Calculated properties

C12H17N3O7 [P-1, triclinic] / HSE / calculated band gap 3.21 eV
Ir5Al [Cmmm, orthorhombic] / r²SCAN / Vzz(Al) 0.28 ×10²¹ V/m² / quadrupole asymmetry parameter for aluminum 0.17 / magnitude of e²qQ/h at the Al site 0.989 MHz / highest Al NQR frequency 0.295 MHz
C13H20ClGaN2O2 [P-1, triclinic] / r2SCAN+rVV10 / E_hull 148 meV per atom / crystal binding energy relative to isolated atoms 4.55 eV atom⁻¹ / crystallographic density Dx 1.63 g/cm³
Rb2Zn3GeP4 [C222, orthorhombic] / r2SCAN shifted to the HSE06 gap / refractive index extrapolated to infinite wavelength 2.79 / high-frequency dielectric constant ε∞ 7.76 / index of refraction at 589 nm 3.04 / long-wavelength Δn 0.314 / birefringence at a wavelength of 589 nm 0.496 / photon energy at which the direct absorption coefficient reaches 1 μm⁻¹ 1.56 eV